First-principles data

[SCAN+rVV10] cubic Li1 Pt1 Sn1 [F-43m, no. 216]: DOS near E_F (about ±0.2 eV) = 0.432 states/eV per atom, average Fermi velocity = 8.917 10⁵ m/s
[r2SCAN] tetragonal Mo1 Si2 Zr2 [P4/mbm, no. 127], under +3.6% shear between [110] and [001]: DOS near E_F (about ±0.2 eV) = 0.341 states/eV per atom, energy relative to the unstrained structure = 9.593 meV/atom, shear stress component = 4.966 GPa
[BEEF-vdW] monoclinic Ir1 Si1 [P21/c, no. 14], +2.4% isotropic strain within the (001) plane: DOS near E_F (about ±0.2 eV) = 0.094 states/eV per atom, energy relative to the unstrained structure = 16.75 meV/atom, direction-averaged in-plane stress σ_ip (positive for tension) = 7.742 GPa
[r2SCAN] hexagonal Ga1 Ni1 Pt1 Sc1 [P63mc, no. 186]: DOS near E_F (about ±0.2 eV) = 0.631 states/eV per atom
[HSE06] Hf2Co [I4/mcm], on the lattice of Ta2Co: DOS near E_F (about ±0.2 eV) = 0.855 states/eV per atom
[WC] orthorhombic Co3 Cu2 [Fmmm, no. 69], 5 GPa: DOS near E_F (about ±0.2 eV) = 0.943 states/eV per atom, spin polarisation in the vicinity of the Fermi level = -67.53 %, maximum local spin moment = 1.690 Bohr magnetons
[vdW-DF3-opt1] hexagonal Ag3 Cu3 La2 Sr1 [P-62m, no. 189]: DOS near E_F (about ±0.2 eV) = 0.658 states/eV per atom
[PBEsol] CoNi4Au3 [Cmmm]: DOS near E_F (about ±0.2 eV) = 1.420 states/eV per atom, spin polarisation in the vicinity of the Fermi level = -76.00 %, maximum local spin moment = 1.879 Bohr magnetons
[HSE06] trigonal Al3 Pt2 [P-3m1, no. 164], uniaxial [11-20] strain of +1%: DOS near E_F (about ±0.2 eV) = 0.150 states/eV per atom
[optB86b-vdW] TaCo4Ge5 [P4/mmm]: DOS near E_F (about ±0.2 eV) = 0.809 states/eV per atom, spin polarisation in the vicinity of the Fermi level = -44.80 %, maximum local spin moment = 0.723 Bohr magnetons
[HSE06] La4SbP2Se [P2/m]: DOS near E_F (about ±0.2 eV) = 0.258 states/eV per atom, arithmetic mean of the Voigt and Reuss shear moduli = 42.76 GPa, Hill Young's modulus E_H = 106.7 GPa, Poisson's ratio (Hill) = 0.248, longitudinal sound speed in the polycrystalline material = 4.702 km s⁻¹, isotropic aggregate V_S = 2.722 km s⁻¹
[HISS] monoclinic Pt3 S1 Se3 Te2 [Cm, no. 8], +2% isotropic strain within the (001) plane: DOS near E_F (about ±0.2 eV) = 0.184 states/eV per atom